Computed values

We ran r²SCAN+rVV10//rev-vdW-DF2 on CH3CH2CHC(a) → CH3CHCHC(a) + H(a) on Al3Sc(111)-Al/Sc (remark: the same calculation in rev-vdW-DF2 missed its lab check) and found that its activation barrier from the adsorbed reactant is 0.67 eV.
We ran RPBE//rev-vdW-DF2 on the reaction CH4* → CH3* + H* on Al-terminated RuAl(100) precovered with 5.6 CH3 per nm² (surface cell area 1.07 nm²) (remark: the reactant is unbound in this method, so this means little) and found that its activation barrier from the adsorbed reactant is 1.92 eV.
When IrF* → Ir* + F* on C-precovered Ir(111) (3.9 C/nm²) (surface cell area 1.03 nm²) is calculated with r²SCAN+rVV10//rev-vdW-DF2 (remark: the same calculation in rev-vdW-DF2 missed its lab check on clean surfaces' barriers; the saddle has no imaginary mode on a rigid slab; the layer rearranges into a higher form than its reference, and a lower one may exist; the search may have missed a lower arrangement of the layer), the activation barrier from the adsorbed reactant is 1.76 eV, the reverse activation barrier from the separately adsorbed products is 0.38 eV and the energy of the transition state less that on the clean surface, both relative to the gas is 0.33 eV.
We ran optB88-vdW//rev-vdW-DF2 on the dissociation of Al(Me-amd)Cl* into AlCl* and Me-amd* on Al/Co-terminated CoAl(110) (Me-amd: N,N'-dimethylacetamidinate) (remark: the same calculation in rev-vdW-DF2 missed its lab check) and found that its activation barrier from the adsorbed reactant is 0.25 eV.
When the decomposition of surface-bound (CH3)3CNH2 to surface-bound (CH3)3CNH and hydrogen adatom on Mo(321) is calculated with optB88-vdW//rev-vdW-DF2 (remark: the same calculation in rev-vdW-DF2 missed its lab check), the activation barrier from the adsorbed reactant is 0.70 eV and the energy of the transition state relative to the gas-phase reactant is -0.89 eV.
We ran rev-vdW-DF2 on the reaction Mo(N(CH3)2)3* → Mo(N(CH3)2)2* + N(CH3)2* on Mo/N-terminated β-Mo2N(001) (remark: this method missed its lab check; the program warned about an electronic state) and found that its activation barrier from the adsorbed reactant is 0.88 eV.
We ran RPBE//rev-vdW-DF2 on HCl_ad → Cl_ad + H_ad on MoSi2(112) (tetragonal, Si termination, preadsorbed F at 9.7 nm⁻²) (surface cell area 1.24 nm²) (remark: the surface itself rearranges; may include a further rebuilding of the surface) and found that its activation barrier from the adsorbed reactant is 0.79 eV and its energy of the transition state less that on the clean surface, both relative to the gas is 0.57 eV.
When the reaction Rh(cod)* → Rh* + cod* on Rh(211) (cod: 1,5-cyclooctadiene) is calculated with optB88-vdW//rev-vdW-DF2 (remark: the same calculation in rev-vdW-DF2 missed its lab check; DFT didn't follow the whole path), the activation barrier from the adsorbed reactant is 1.47 eV.
We ran RPBE//rev-vdW-DF2 on the reaction Al(acac)(CH3)* → Al(acac)* + CH3* on Co(0001) (acac: acetylacetonate) and found that its activation barrier from the adsorbed reactant is 1.02 eV.
We ran rev-vdW-DF2 on HCN(a) → CH(a) + N(a) on IrAl(110)-Al/Ir (remark: this method missed its lab check) and found that its activation barrier from the adsorbed reactant is 1.39 eV and its energy of the transition state relative to the gas-phase reactant is 0.14 eV.
When the reaction SiCl2OC(CH3)(CHC(CH3)(O))* → SiClOC(CH3)(CHC(CH3)(O))* + Cl* on Si-terminated MnP-type RhSi(011) (axes b < a < c) is calculated with rev-vdW-DF2 (remark: this method missed its lab check), the activation barrier from the adsorbed reactant is 0.21 eV.
When the reaction Al(C2H5)2(Cp)* → Al(C2H5)2* + (Cp)* on Al/Rh-terminated RhAl(110) is calculated with optB88-vdW//rev-vdW-DF2 (remark: the same calculation in rev-vdW-DF2 missed its lab check), the activation barrier from the adsorbed reactant is 0.58 eV and the energy of the transition state relative to the gas-phase reactant is -1.76 eV.
When the surface reaction CHCCHC_ads → CCHC_ads + CH_ads over Ni(111) is calculated with RPBE//rev-vdW-DF2, the activation barrier from the adsorbed reactant is 1.29 eV.
When the reaction SiF(CH3)3* → Si(CH3)3* + F* on Ru(0001) is calculated with r²SCAN+rVV10//rev-vdW-DF2 (remark: the same calculation in rev-vdW-DF2 missed its lab check; a lower path, on which other bonds change too, may exist; only an estimate, as no saddle converged), the activation barrier from the adsorbed reactant is 1.06 eV and the energy of the transition state relative to the gas-phase reactant is 0.40 eV.
When the reaction Ti(CH3CH(CH3)OH)(CH3CH(CH3)O)2(NH2)* → Ti(CH3CH(CH3)O)2(NH2)* + CH3CH(CH3)OH* on N/Ti-terminated TiN(100) is calculated with r²SCAN+rVV10//rev-vdW-DF2 (remark: the same calculation in rev-vdW-DF2 missed its lab check), the activation barrier from the adsorbed reactant is 0.63 eV.
When the reaction Mo(CH3NCH2)(N(CH3)2)3* → Mo(N(CH3)2)3* + CH3NCH2* on Si-terminated Mo3Si(110) is calculated with RPBE//rev-vdW-DF2, the activation barrier from the adsorbed reactant is 0.06 eV.
When the reaction CH3CH(CH3)N* → CH3C(CH3)N* + H* on Cu(111) is calculated with RPBE//rev-vdW-DF2, the activation barrier from the adsorbed reactant is 1.14 eV.
We ran optB88-vdW//rev-vdW-DF2 on the reaction Ru(acac)2(CO)* → Ru(acac)(CO)* + acac* on Ru/Si-terminated CsCl-type RuSi(110) (acac: acetylacetonate) (remark: the same calculation in rev-vdW-DF2 missed its lab check) and found that its activation barrier from the adsorbed reactant is 0.32 eV.
We ran optB88-vdW//rev-vdW-DF2 on CH3CH(CH3)NCHCNCH(CH3)CH3(a) → CH3CH(CH3)NCCHNC(CH3)CH3(a) + H(a) on CoSi(100)-Co/Si (remark: the same calculation in rev-vdW-DF2 missed its lab check) and found that its activation barrier from the adsorbed reactant is 0.94 eV.
When the AlH(CH3)I* fragmentation step giving AlHI* + CH3* on a θ-CuAl2(001) slab terminated by Al is calculated with r²SCAN+rVV10//rev-vdW-DF2 (remark: the same calculation in rev-vdW-DF2 missed its lab check), the activation barrier from the adsorbed reactant is 0.54 eV and the energy of the transition state relative to the gas-phase reactant is -1.52 eV.
We ran RPBE//rev-vdW-DF2 on C2H4_ads → CH2CH_ads + H_ads on aluminum-terminated Al3Ti(110) (remark: the reactant is unbound in this method, so this means little) and found that its activation barrier from the adsorbed reactant is 0.84 eV.
When the reaction Ta(NH)* → TaN* + H* on N-terminated ε-TaN(10-11) is calculated with optB88-vdW//rev-vdW-DF2 (remark: the same calculation in rev-vdW-DF2 missed its lab check), the activation barrier from the adsorbed reactant is 0.97 eV.
We ran RPBE//rev-vdW-DF2 on the reaction HF* → F* + H* on Si/Ti-terminated C54-TiSi2(131) (axes a < b < c) and found that its activation barrier from the adsorbed reactant is 0.02 eV and its energy of the transition state relative to the gas-phase reactant is -0.49 eV.
When the reaction cyclo[CH(SiI2)CHCHCHCH]* → cyclo[CH(SiI)CHCHCHCH]* + I* on Si-terminated TiSi(210) (axes b < c < a) is calculated with rev-vdW-DF2 (remark: this method missed its lab check), the activation barrier from the adsorbed reactant is 0.01 eV.
When the reaction Pt(MeCp)(CH3)2* → Pt(MeCp)(CH3)* + CH3* on Si-terminated PtSi(011) (axes b < a < c) is calculated with RPBE//rev-vdW-DF2 (remark: the barrier may be far too high, as the path may not begin at the reactant's lowest pose), the activation barrier from the adsorbed reactant is 0.54 eV.
When CH3CHCH_ads → CH2CHCH_ads + H_ads on silicon-terminated TaSi2(10-12) is calculated with r²SCAN+rVV10//rev-vdW-DF2 (remark: the same calculation in rev-vdW-DF2 missed its lab check), the activation barrier from the adsorbed reactant is 1.45 eV.
We ran optB88-vdW//rev-vdW-DF2 on the elementary step SiHF* → SiH* + F* on the Si-terminated (011) surface of IrSi (axes b < a < c) (remark: the same calculation in rev-vdW-DF2 missed its lab check) and found that its activation barrier from the adsorbed reactant is 0.38 eV.
When CH2C(CH2)NH2_ads → CH2C(CH2)NH_ads + H_ads on silicon-terminated NiSi2(111) is calculated with rev-vdW-DF2 (remark: this method missed its lab check), the activation barrier from the adsorbed reactant is 0.79 eV.
When CH2C* -> CHC* + H* on δ-Ni2Si(100) with Ni termination, in the b < a < c setting is calculated with rev-vdW-DF2 (remark: this method missed its lab check), the activation barrier from the adsorbed reactant is 1.16 eV.
When the reaction Al(N(CH3)2)2F* → Al(N(CH3)2)F* + N(CH3)2* on Al-terminated Al3Ta(110) is calculated with r²SCAN+rVV10//rev-vdW-DF2 (remark: the same calculation in rev-vdW-DF2 missed its lab check), the activation barrier from the adsorbed reactant is 1.07 eV and the energy of the transition state relative to the gas-phase reactant is -2.30 eV.